Simulation summary

1. formation of Ir(acac)* and CH$_3$C(O)CC(CH$_3$)O* from the adsorbed acetylacetonato complex Ir(CH$_3$C(O)CC(CH$_3$)O)(acac) on Ir(211), acac: acetylacetonate: harmonic transition-state theory on rev-vdW-DF2 (remark: this method missed its lab check on barriers) log10(k$_1$/s⁻¹), forward step, T = 200 °C 3.1, log10(k$_1$/s⁻¹), forward step, T = 300 °C 4.6, log10(k$_1$/s⁻¹), forward step, T = 400 °C 5.7, log10 k$_b$ (s⁻¹ per site, unit coverages) at 300 °C 3.1
2. substitutional tungsten on the indium site with additional hydrogen in the vicinity of the amorphous Al$_2$O$_3$/bixbyite In$_2$O$_3$(001) interface, 0.9 Å into the bixbyite In2O3 from interface 1: DFT-HSE06 (remark: one site in one model; one charge is only metastable; this method missed its lab check) thermodynamic charge transition level ε(+1/0) above the valence-band maximum of bixbyite In$_2$O$_3$ 3.70 eV
3. C on S's site in free-standing monolayer GeS (puckered): DFT-HSE06 (remark: such sites, shapes and spins missed their lab check) N_↑ − N_↓ (q = 0) 0.0 μ_B, nearest-neighbor C–Ge distance in charge state 0 1.79 angstrom, Bader charge on C (q = 0) -1.35 e, N_↑ − N_↓ (q = -1) 1 μ_B, nearest-neighbor C–Ge distance in charge state -1 1.92 angstrom, Bader charge on C (q = -1) -1.37 e
4. R3m InGaZnO$_4$ with Sb substituted for 6.25% of the Zn atoms (7.7×10²⁰ cm⁻³), crystal with Ga and Zn in separate layers, periodic array of neutral dopants, at the undoped r2SCAN lattice, site symmetry m, no spin-orbit coupling: TASK on r²SCAN geometries (remark: the same calculation in HSE06 missed its lab check) calculated Δ(E$_C$ − E$_V$) of the pristine host with the same density n of jellium-compensated electrons -0.023 eV, shift of the absorption edge to higher energy in the dopant-free host with the same number of extra electrons in jellium 0.906 eV, m*$_e$,opt of the undoped host at matched carrier density with jellium compensation 0.399 m_0, Drude plasma frequency of the pristine host with the same electron concentration and a uniform compensating background 1.63 eV
5. reaction WOCl4(g) + 4 SiH2Cl2(g) → WSi2(s) + SiCl4(g) + SiCl3OH(g) + H2(g) + 5 HCl(g): ωB97M-V with measured sublimation enthalpies and rev-vdW-DF2's formation energy of the solid (remark: this method missed its lab check) ΔH$_r$ at 298 K -1.38 eV
6. Si(111), with one CH3 on each top Si atom, recoil ejection of CH3 from the surface, kick along the outward normal to the group CH3 as a whole, which has 1 C-Si bond to the surface and whose C lies 0.40 Å below the highest atom, 1.15 nm² cell at 0 K, one trajectory after a recoil of 3.687 eV: r²SCAN molecular dynamics maximum pull-back force F$_{max}$(CH$_3$) 2.70 eV/Å, CH$_3$ displacement along the outward normal at peak force 0.530 angstrom, polar ejection angle θ of CH$_3$ at the moment of escape 1 deg, lateral KE of the ejected CH$_3$ as it comes clear 0.00 eV, kinetic energy of the CH$_3$ group about its centre of mass as it comes free 0.00 eV, slab KE as the CH$_3$ fragment clears the surface 0.19 eV
7. the reaction Ni(tmeda)Cl2* → Ni(CH3N(CH3)CH2CHN(CH3)CH3)Cl2* + H* on Al/Ni-terminated NiAl(110) precovered with 6.1 Cl per nm², 1.64 nm² cell, tmeda: tetramethylethylenediamine: RPBE//rev-vdW-DF2 (remark: the layer rearranges into a higher form than its reference, and a lower one may exist; the search may have missed a lower arrangement of the layer; may be bound too weakly, as this method favours another spin) intrinsic activation energy of the surface step, from the adsorbed reactant 3.10 eV, apparent activation barrier, referenced to the gas-phase reactant 3.16 eV, ΔE$_a$,app (covered − clean), with gas-phase reference states 0.61 eV
8. the aqueous cleavage of the Si-N bond of Si(NH2)3-N(SiH3)2 (a cluster model of silicon nitride) by NH2OH (by its O), 3 further explicit waters, etchant at 1 mol/L, associative path: ωB97M-V/C-PCM//B3LYP-D4 (remark: this method missed its lab check; the change with temperature is unreliable; ωB97M-V's Si-N barriers are far below those from measured etch rates) log10 of the per-bond transition state theory rate in s⁻¹ at 80 °C in 1 M etchant -1.4
9. the reaction MoOI3* → MoI3* + O* on Mo(110): RPBE//rev-vdW-DF2 (remark: this method puts whole depositions too far uphill; a bond is so stretched that an adsorbate may be little more than its pieces) reaction energy E$_{rxn}$, non-interacting separate adsorbates -0.52 eV
10. gas-phase dissociative ionization e⁻ + TeH(NMe2) → TeH + NMe2⁺ + 2 e⁻: PBE0-D3(BJ)//ωB97X-D3(BJ) (remark: not checked against measurements; a ground state's spin is unsure; the ion is taken intact, though it has a lower isomer) thermodynamic threshold (T = 0 K) 10.27 eV
11. adatom of silicon on the Si-terminated (111) facet of RuSi in the CsCl structure, ideal cut, lowest-energy termination: RPBE (remark: not checked against measurements; this ideal face wouldn't be stable in equilibrium) 300 °C effective formation energy referred to the bulk crystal at stoichiometry -0.16 eV
12. α-AlF3(01-12) at its fivefold site, top Al atom (originally bonded to 5 F) carrying 3 Br (the surface has 3 F fewer), 1.92 nm² cell: r²SCAN+rVV10 (remark: a state may be metastable) Bader net atomic charge (NAC) of Al 2.49 e, total ligand charge from Bader analysis -2.30 e, outward shift of the Al atom 2.20 angstrom, shortest surface bond of the Al atom 1.77 angstrom, remaining surface coordination of the Al atom, ligands excluded 2
13. amorphous InGaZnO$_4$ with an O vacancy, 168-atom sample no. 5: DFT-HSE06 (remark: a learned potential made the glass; not checked against measurements; corrected for the glass's own relaxation) long-range migration barrier from the lowest-energy site, charge state +2 1.22 eV
14. elementary step Ti(cyclo[CCHCHCHCHCH])(C$_6$H$_6$)* → Ti(C$_6$H$_6$)* + cyclo[CCHCHCHCHCH]* over Al$_3$Ti(110) with Al termination: rev-vdW-DF2 (remark: this method missed its lab check) intrinsic activation energy of the surface step, from the adsorbed reactant 0.10 eV
15. adsorbed Ir cluster of size n = 6 on Co(0001), lowest heaped or upright form: RPBE shortest Ir-Ir bond length in the cluster 2.50 angstrom, d$_{min}$(Co_surf) 2.41 angstrom, net Bader charge of the cluster -1.26 e, Hirshfeld-partitioned net spin moment on the supported cluster 4.2 μ_B, adhesion energy relative to the free cluster frozen in its supported geometry (positive = bound) 12.55 eV
16. first intermediate in the cleavage of the Si–O bond of the SiO$_2$ cluster model Si(OSiH$_3$)F$_2$-OSiH$_3$ by H$_2$PO$_4$⁻ in water, 3 further explicit waters, etchant at 1 mol/L, associative path; at this point: adduct: ωB97M-V/SMD//B3LYP-D4 Si–O(leaving group) Wiberg bond index 0.70, charge of the central Si in Knizia's intrinsic atomic orbital scheme 1.94 e, IAO charge q(O) of the leaving atom -1.02 e